Computed values

compound  case  functional  remark  encounter complex energy relative to the infinitely separated molecule and glass [eV]
hydrogenated amorphous silicon carbonitride (SiCN:H) with 39% H (modelled as Si36N22C28H54)  reaction Si-CH3 + H2O → Si-OH + CH4 of one molecule with one Si-CH3 bond, at one 1.86 Å bond picked as typical, with the attacked Si bonded to 2 N and 2 C, and the leaving C to 3 H and 1 Si at angles of 110°, 110° and 113° to the bond  r2SCAN+rVV10  not checked against measurements; the glass is a bond-switching model  -0.52
Al$_2$O$_3$ with an amorphous structure  reaction Al-O + HBr → Al-Br + H-O of one molecule with one Al-O bond, one representative bond, d(Al–O) = 1.74 Å, forming ∠Al–O–Al = 114° and 116°, attacked Al bound to 4 O, leaving O to 3 Al  rev-vdW-DF2 on r2SCAN+rVV10 geometries  not checked against measurements; a learned potential made the glass; other bonds change too; the search is unsure in glasses with a metal  1.73
amorphous organosilicate dielectric (SiCOH) averaging 0.33 methyl groups per silicon atom (simulated as Si$_{30}$C$_{10}$O$_{55}$H$_{30}$)  reaction Si-CH3 + HCl → Si-Cl + CH4 of one molecule with one Si-CH3 bond, one bond chosen as representative, 1.84 Å long, coordination 3 O + 1 C at the attacked Si and 3 H + 1 Si at the leaving C, angles to the bond at that C 107°, 113°, 114°  rev-vdW-DF2 on r2SCAN+rVV10 geometries  not checked against measurements; the glass is a bond-switching model  -0.40
hydrogenated a-SiCN containing 21 atom % H (Si$_{46}$N$_{32}$C$_{26}$H$_{28}$ supercell)  reaction Si-H + NH3 → Si-NH2 + H2 of one molecule with one Si-H bond, scission of one typical 1.47 Å bond, first shell of attacked Si: 1 H + 2 N + 1 C, of departing H: 1 Si  rev-vdW-DF2 on r2SCAN+rVV10 geometries  not checked against measurements; the glass is a bond-switching model; this glass's gap and easiest reactions may be those of defects  0.41
BPSG with an atomic ratio B:P:Si = 3:2:14 (modeled as Si$_{28}$B$_6$P$_4$O$_{75}$)  reaction P=O + H2O → P(OH)-OH of one molecule with one P=O bond, at one 1.45 Å bond picked as typical, with the attacked P bonded to O at 1.45, O at 1.57, O at 1.57 and O at 1.58 Å, and the double bond's O to P at 1.45 Å, the 1st of 2 such  r2SCAN on r2SCAN+rVV10 geometries  not checked against measurements; the glass is a bond-switching model; other bonds change too  -0.42
a-SiN:H with 20 at.% H (Si$_{44}$N$_{62}$H$_{26}$ model)  reaction Si-H + HF → Si-F + H2 of one molecule with one Si-H bond, at one 1.48 Å bond selected for a low transition-state energy, attacked Si coordinated by H (1.48 Å) and three N (1.71, 1.76 and 1.79 Å), leaving H by 1 Si  PBE0-D3(BJ) on r2SCAN+rVV10 geometries  not checked against measurements; the glass is a bond-switching model  -0.85
low-density non-crystalline SiO$_2$  reaction Si-O + HF → Si-F + H-O of one molecule with one Si-O bond, one bond selected for low E$_{TS}$, r = 1.62 Å, CN(attacked Si) = 4 O, CN(leaving O) = 2 Si, θ(Si–O–Si) = 129°  r2SCAN on r2SCAN+rVV10 geometries  not checked against measurements; the glass is a bond-switching model  -0.27
hydrogenated amorphous silicon, with 10% H (modelled as H12Si108)  reaction Si-Si + H2 → Si-H + H-Si of one molecule with one Si-Si bond, at one 2.33 Å bond picked as typical, with the attacked Si bonded to 4 Si, and the leaving Si to 4 Si at angles of 89°, 111° and 134° to the bond  r2SCAN+rVV10  not checked against measurements; a learned potential made the glass; some cells of the glass have a lower form  -0.13
Ta$_2$O$_5$ with an amorphous structure  reaction Ta-O + H2 → Ta-H + H-O of one molecule with one Ta-O bond, one typical bond, r = 2.02 Å, θ(Ta–O–Ta) = 167°, nearest neighbors of attacked Ta: 6 O, of leaving O: 2 Ta  r2SCAN on r2SCAN+rVV10 geometries  not checked against measurements; a learned potential made the glass; the search is unsure in glasses with a metal  0.07
organosilicate glass (SiCOH) with CH3/Si = 2/3 (Si$_{27}$C$_{18}$O$_{45}$H$_{54}$ model)  reaction Si-O + H2 → Si-H + H-O of one molecule with one Si-O bond, one typical bond, r = 1.61 Å, θ(Si–O–Si) = 145°, nearest neighbors of attacked Si: 4 O, of leaving O: 2 Si  PBE0-D3(BJ) on r2SCAN+rVV10 geometries  not checked against measurements; the glass is a bond-switching model  -0.12
amorphous SiO2 with one OH group to six Si (modelled as Si36O75H6)  reaction Si-OH + H2O → Si-OH + H2O of one molecule with one Si-OH bond, at one 1.61 Å bond picked as typical, with the attacked Si bonded to 4 O, and the leaving O to 1 H and 1 Si at an angle of 127° to the bond  r2SCAN on r2SCAN+rVV10 geometries  not checked against measurements; the glass is a bond-switching model  -0.38
amorphous Zr2Al2O7  reaction Al-O + NH3 → Al-NH2 + H-O of one molecule with one Al-O bond, at one 1.79 Å bond picked for a low product, with the attacked Al bonded to 4 O, and the leaving O to 2 Al and 1 Zr at angles of 112° and 135° to the bond  PBE0-D3(BJ) on r2SCAN+rVV10 geometries  not checked against measurements; a learned potential made the glass; other bonds change too; the search is unsure in glasses with a metal  0.81
organosilicate glass (SiCOH) with CH2 as a quarter of its bridges (modelled as Si32C16O48H32)  reaction Si-C + H2O → Si-OH + H-C of one molecule with one Si-C bond, at one 1.86 Å bond picked for a low transition state, with the attacked Si bonded to 3 O and 1 C, and the leaving C to 2 H and 2 Si at angles of 110°, 110° and 112° to the bond  r2SCAN on r2SCAN+rVV10 geometries  not checked against measurements; the glass is a bond-switching model  -0.36
Si$_{30}$B$_8$O$_{72}$ model of borosilicate glass with four B for every 15 Si  reaction B-O + HF → B-F + H-O of one molecule with one B-O bond, one typical site, d(B–O) = 1.36 Å, ∠B–O–Si = 143°, attacked B coordination 3 O, leaving O coordination 1 B + 1 Si  rev-vdW-DF2 on r2SCAN+rVV10 geometries  not checked against measurements; the glass is a bond-switching model  -0.34
amorphous fluorinated silicon oxide (SiOF) with 7 at.% fluorine (simulation cell Si$_{36}$F$_8$O$_{68}$)  reaction Si-F + HCl → Si-Cl + HF of one molecule with one Si-F bond, one 1.58 Å bond sampled as typical, leaving F initially bonded to 1 Si, attacked Si lying 1.58 Å from its F neighbour and 1.60, 1.60 and 1.63 Å from its three O neighbours  rev-vdW-DF2 on r2SCAN+rVV10 geometries  not checked against measurements; the glass is a bond-switching model  -0.19
amorphous SiBCN with 8% H (modelled as Si28B24N54C8H10)  reaction B-N + HF → B-F + H-N of one molecule with one B-N bond, at one 1.45 Å bond picked for a low transition state and for a low product, with the attacked B bonded to 3 N, and the leaving N to 1 H and 2 B at angles of 104° and 118° to the bond  r2SCAN+rVV10  not checked against measurements; the glass is a bond-switching model; this glass's gap and easiest reactions may be those of defects  -0.75